Calculated properties

1. decomposition of SiH2I2* to SiH2I* + I* over silicon-terminated tetragonal MoSi2(112) with preadsorbed bromine (6.5 atoms/nm²), 1.24 nm² cell: harmonic transition-state theory on rev-vdW-DF2 (remark: this method missed its lab check on clean surfaces' barriers; the surface itself rearranges; the layer has a lower arrangement that the search missed; the barrier may be too high, as the path starts above the reactants' lowest state; the layer rearranges into a higher form than its reference, and a lower one may exist) decadic logarithm of the forward rate coefficient in s⁻¹ at 200 °C -10.2, decadic logarithm of the forward rate coefficient in s⁻¹ at 300 °C -6.3, decadic logarithm of the forward rate coefficient in s⁻¹ at 400 °C -3.5
2. one S atom on free-standing monolayer 1H-MoS2 with O in place of one S of the upper face: HSE06-D3(BJ) on r2SCAN+rVV10 geometries (remark: r2SCAN+rVV10 missed the one such barrier measured; bonds of the sheet break open; the guest pulls one of the sheet's atoms from its place; changing places with one of the sheet's atoms may be far easier; partly strain, at r2SCAN+rVV10's lattice constant) ETS for permeation (relative to the free atom) 3.21 eV, ΔETS (permeation, pristine-sheet adatom reference) 5.29 eV
3. SiO2 on polar 4H-SiC surfaces, Si atom (bonded to 4 C at 1.84 to 1.88 Å; bonded to the added C; 5.8 Å into the 4H-SiC from the interface at the Si face (0001) of 4H-SiC) at interstitial C (charge +1; spin moment 1 μB; 6.8 Å into the 4H-SiC from the interface at the Si face (0001) of 4H-SiC) in a stack: HSE06 ΔSCF (remark: atoms' shifts narrowly missed their lab check; one small model of the interface; the mean of any spin-split line; the frozen core made Si's shifts 12% too large in test molecules) Si 2p binding energy shift with respect to the average in the interior of defect-free 4H-SiC 0.51 eV
4. Si-substituted InN (P63mc, In-site dopant fraction 1.39%, dopant density 4.5×10²⁰ cm⁻³), periodic array of neutral dopants, at the undoped r2SCAN lattice, no spin-orbit coupling: LAK on r2SCAN geometries (remark: not checked against measurements) doping-induced shift of the lowest VBM-derived level -0.290 eV, weight of the lowest split VBM level in the spectral function 9 %, doping shift ΔEv of the second-lowest-energy component of the split VB edge 0.005 eV, spectral weight in the next-to-lowest level arising from valence band edge splitting 87 %
5. O at an interstitial site in amorphous In-Ga-Zn oxide (In:Ga:Zn = 2:1:2 at. ratio), at a site where it rests at charge 0 as a peroxide ion, with O bonded to Zn at 1.95 Å, In at 2.14 Å, and O bonded to In at 2.17 Å, In at 2.34 Å: HISS (remark: a learned potential made the glass; not checked against measurements, and a related check on crystals missed; a single hole may be bound too weakly; one site in one model) effective correlation energy U -0.88 eV
6. the third transition state in the aqueous oxidation of the Si-Si bond of SiH(OH)2-SiH3 (a cluster model of silicon) by peracetic acid with HF, 3 further explicit waters, etchant at 1 mol/L, its parts already together, multistep oxidation; at this point: 2 Si-O bonds form, Si-Si breaks and O-O breaks: B3LYP-D4/C-PCM d(Si–Si) for the bond to the leaving group 2.442 Å, magnitude of the unstable-mode frequency 465 cm^-1, r(Si–O, forming) 2.933 Å, bond angle between the attacking and departing groups 99 °
7. Ti2N (P4_2/mnm, no. 136), Cr solute, rich limits set by the pure elements or spontaneous vacancies, ignoring other compounds: r2SCAN (remark: not checked against measurements; this route is in doubt) equilibrium interstitial diffusion activation energy Q in the Ti-rich limit, measured from its lowest-energy site 3.47 eV, equilibrium interstitial diffusion activation energy Q in the N-rich limit, measured from its lowest-energy site 5.67 eV
8. ordered Mg0.5Zn0.5Se (P-4m2, no. 115), substitutional Mo impurity at the Mg site (Mo_Mg), an ordered alloy, in the growth that favours it most, with chemical potentials relative to the elements of 0 eV for Mo and -1.81 eV for Mg: r2SCAN+rVV10 with HSE06 band edges (remark: not checked against measurements) defect formation energy at the valence band maximum (q = +2) -0.29 eV, defect formation energy at the valence band maximum (q = +1) 0.91 eV, defect formation energy at the valence band maximum (q = 0) 3.28 eV, defect formation energy at the valence band maximum (q = -1) 5.50 eV, defect formation enthalpy with the Fermi energy at midgap 2.38 eV
9. polar orthorhombic (Pca21) HfO2 with Mg on 6.25% of the cation sites and compensating vacancies on 3.12% of the O sites, (001) film at -2% biaxial strain, one quasi-random Hf30Mg2O62 cell, uniform polarization reversal with the polar and spacer layers swapping roles: r2SCAN (remark: not checked against measurements) switching barrier Eb 70.0 meV per formula unit, ΔE between final and initial polarization states, E_final − E_initial, with dopants kept on their original sites 49.1 meV per formula unit, c-axis spontaneous polarization, half the polarization change on switching 49.1 μC/cm²
10. rutile GeO2 (P42/mnm), Tc on Ge's site, charge -1, spin 1, about D2h symmetry, nucleus: Tc with 6 O at 2.00 to 2.01 Å, part of the defect and with the most spin: DD-PBE0 on HSE06 geometries (remark: transition-metal guests' couplings missed their lab check; the orbital term is left out, and may be large) A_iso(⁹⁹Tc) -400 MHz, technetium-99 anisotropic hyperfine coupling b (A∥ = a + 2b) 71.0 MHz
11. N_1 on Al(100): r2SCAN+rVV10 minimum adatom–Al distance in the ground-state adsorption geometry 1.85 Å, vertical adatom height in the most favourable adsorption site, referenced to the clean surface's outermost atom -0.81 Å, absolute Hirshfeld spin moment of the adatom at its most stable site 0.00 μ_B
12. amorphous In-Ga-Zn-O (In:Ga:Zn = 10:1:1), O atom (bonded to 4 In at 2.14 to 2.43 Å), defect-free, quenched sample 5: HSE06 on r2SCAN geometries (remark: such values missed their lab check; a learned potential made the glass) ¹⁷O quadrupolar coupling constant C_Q -2.22 MHz